DFT results

Calculations on La₃Y₃Bi₃Te₂Se (Cm, #8) with DFT (PBEsol) yield a bulk modulus of 62 GPa.

Calculations on Ta₂V₂WCr (P4mm, #99) with PET-OMat-S (machine-learned potential) yield a bulk modulus of 202 GPa.

With PET-MAD-S 1.6+D3(BJ) (machine-learned potential), we obtain for ordered Cd₀.₇₅Mg₀.₂₅S₀.₂₅Te₀.₇₅ (P3m1, #156) a bulk modulus of 43 GPa.

With GAM, we obtain for MgSc2Se4 (I-42m) a bulk modulus of 24 GPa.

Calculations on ScIrGa₅ (P4/mmm, #123) with hybrid DFT (HSE06) yield a bulk modulus of 107 GPa.

Calculations on Ca2Mg2Au4AlGa (C222) with DFT (PBEsol) yield a bulk modulus of 73 GPa.

Calculations on TaNbMoRh (F4̄3m, #216) with MACE-MPA-0 (machine-learned potential) yield a bulk modulus of 269 GPa.

With PET-OMat-S+D3(BJ) (machine-learned potential), we obtain for Cs3TlCl4 (I4/mmm) a bulk modulus of 15 GPa.

With DFT (PBEsol), we obtain for Ni3Al2Bi (P-6m2) a bulk modulus of 129 GPa.

Calculations on Nb2WMo (Fm-3m) with SevenNet-0 (machine-learned potential) yield a bulk modulus of 236 GPa.

Calculations on YTiN₂ (R3̄m, #166) with DFT (PBEsol) yield a bulk modulus of 225 GPa.

Calculations on CaYAg2Ge2 (P-3m1) with hybrid DFT (HSE06) yield a bulk modulus of 62 GPa.

With MACE-MPA-0+D3(BJ) (machine-learned potential), we obtain for Cs₂NaRhI₄Br₂ (C2/m, #12) a bulk modulus of 10 GPa.

With PET-MAD-S 1.6 (machine-learned potential), we obtain for GePb₅C₂ (R3m, #160) a bulk modulus of 39 GPa.

With DFT (PBEsol), we obtain for Ir5RhSi4 (C2/m) a bulk modulus of 260 GPa.

With DFT (r2SCAN), we obtain for RhPtSi (F4̄3m, #216) a bulk modulus of 233 GPa.

With DFT (PBEsol), we obtain for AuInPd₂ (Pmm2, #25) a bulk modulus of 155 GPa.

Calculations on Rb₂AgRhH₆ (P3̄m1, #164) with PET-MAD-S 1.6 (machine-learned potential) yield a bulk modulus of 24 GPa.

Calculations on Sr2SiO4 (P21/m) with MACE-MPA-0 (machine-learned potential) yield a bulk modulus of 58 GPa.

With PET-OMat-S (machine-learned potential), we obtain for La2ZrTiGe2 (Immm) a bulk modulus of 57 GPa.

With DFT (PBEsol), we obtain for NbSiC₂ (P6₃mc, #186) a bulk modulus of 201 GPa.

Calculations on NbMn₄Pb (F4̄3m, #216) with HSE12s yield a bulk modulus of 60 GPa.

Calculations on Zr2VSi2 (P4/mbm) with DFT (PBEsol) yield a bulk modulus of 160 GPa.

Calculations on Rb₂SeCl₄Br₂ (I4/mmm, #139) with PET-OMat-S+D3(BJ) (machine-learned potential) yield a bulk modulus of 14 GPa.

Calculations on ordered AuAlSe₀.₅S₁.₅ (C2, #5) with DFT (PBEsol) yield a bulk modulus of 51 GPa.

Calculations on ZnIn₂SiO₆ (R3, #146) with MACE-MPA-0 (machine-learned potential) yield a bulk modulus of 99 GPa.

Calculations on NaAg3ZrTe4 (P-43m) with DFT (PBEsol) yield a bulk modulus of 33 GPa.

With hybrid DFT (HSE06), we obtain for Nb₄Mo (I4/m, #87) a bulk modulus of 196 GPa.

Calculations on Mn₂RuC₆P₆ (P3̄1m, #162) with DFT (PBEsol) (remark: not the ground state) yield a bulk modulus of 19 GPa.

Calculations on SrMgNI (P6₃mc, #186) with PET-OMAD-S (machine-learned potential) yield a bulk modulus of 57 GPa.

With DFT (PBEsol), we obtain for Ba3Mg2Zn (P4/mmm) a bulk modulus of 19 GPa.

With PET-MAD-S 1.6 (machine-learned potential), we obtain for Cs3ScF6 (I4/m) a bulk modulus of 33 GPa.